First-principles data

## YTi2TaO8 (space group I-4m2)
PBEsol results
electron effective mass: 1.04 mₑ

## HfAuAl (space group F-43m)
LDA results
remark: without LO-TO splitting
highest phonon wavenumber at q = 0 (without LO–TO splitting): 265 1/cm

## palladium(II) selenite (space group P21/m), ε_biax = -2.4% in the (001) plane, all other strains zero
r²SCAN+rVV10 results
energy relative to the unstrained structure: 4.216 meV/atom
average in-plane stress (tensile positive): -2.023 GPa

## Mg2V2O7 (space group P-1), -0.8% uniaxial strain along [100]
HSE06 results
computed electronic band gap: 4.33 eV

## Al3BP4 (space group R3m)
r²SCAN results
cell volume per atom: 18.4 Å3/atom

## KBrCl2 (space group R-3m)
PBEsol results
theoretical density: 2.806 g cm⁻³
average nearest-neighbor distance: 2.631 angstrom
unit cell dimension a: 5.819 angstrom
c: 11.50 angstrom
K-site bond length averaged over the 8 nearest neighbours: 3.385 angstrom

## Pb2AlNbO6 (space group Fm-3m)
r²SCAN+rVV10 results
harmonic mean of the directional hole effective masses: 0.446 mₑ

## Ca2PtNiGe2 (space group P-4m2)
PET-OMat-S (machine-learned potential) results
B0: 57 GPa

## YAlN2 (space group P2/m)
r²SCAN-L results
computed electronic band gap: 1.08 eV

## AgB (space group P-3m1), on the lattice of PtB
HSE06 results
density of states within about 0.2 eV of the Fermi energy: 0.292 states/eV per atom
average band velocity magnitude at EF: 8.476 10⁵ m/s

## MgZrIrIn (space group F-43m)
LDA results
c44: 102.5 GPa
Poisson's ratio (Voigt–Reuss–Hill average): 0.339
vL (polycrystal): 4.698 km s⁻¹
speed of sound (shear waves, polycrystal): 2.318 km s⁻¹
Debye temperature from elastic constants: 299.9 K

## Sn2InN (space group R3m)
MS-B86bl results
density of states within about 0.2 eV of the Fermi energy: 0.370 states/eV per atom
average band velocity magnitude at EF: 8.561 10⁵ m/s